Computed values

- substitutional In on one Al site 4.0 Å below the Al-terminated Al3Ta(110) surface: BEEF-vdW on rescaled rev-vdW-DF2 geometries (remark: the same calculation in rev-vdW-DF2 missed its lab check on pure metals) substitution energy (In taken from gaseous InH3 minus 3/2 H2, Al returned to solid Al) -0.57 eV